Computed values

Compound  Symmetry  System  Method  Remark  Result
orthorhombic In3PAs2  Imm2  -  PET-OMAD-S (machine-learned potential)  -  bulk modulus 56 GPa
monoclinic Sn2PbGe8Si3  Cm  -  PBE  doubtful  density of states within about 0.4 eV of the Fermi level 0.108 states/eV per atom
tetragonal PtAl  P4/mmm  -  PBEsol  -  density of states within about 0.2 eV of the Fermi level 0.344 states/eV per atom; mean Fermi velocity 8.860 10⁵ m/s
trigonal ordered Sn0.375Si0.125Ge0.5  P3m1  neutral tin vacancy (site 1 of 3), supercell size: 32 atoms, reference: pure elements  r²SCAN+rVV10  doubtful: it includes the strain energy of another functional's geometry  formation energy 3.22 eV